First-principles data

- H2O* + Cl* → HCl* + OH* step on the (211) surface of Rh: harmonic transition-state theory on optB88-vdW//rev-vdW-DF2 (remark: the same calculation in rev-vdW-DF2 missed its lab check on barriers; freeing the products takes more than this barrier; a reactant or product has no intact minimum) log10 k_fwd (s⁻¹ per site, unit coverages) at 200 °C 0.1, log10 k_fwd (s⁻¹ per site, unit coverages) at 300 °C 2.1, log10 k_fwd (s⁻¹ per site, unit coverages) at 400 °C 3.5